Computed values

| Compound | Case | Functional | Remark | Core-level Zn 2p3/2 binding energy (from the vacuum level of the adsorbate-free surface, calibrated to one measured line) [eV] |
|---|---|---|---|---|
| clean wz-ZnO(10-10) surface | surface Zn atom (bonded to 3 O, and to O of the adsorbate; 0.1 Å above the adsorbate-free surface's top heavy atom) beside the adsorbed product of the step MeOH → OMe* + H* (MeOH dissociates at a bond to H), coverage 0.75 per nm² | PBEsol ΔSCF on r2SCAN+rVV10 geometries | its calibration, in a metal, may not carry over; the product may have lower forms | 1026.12 |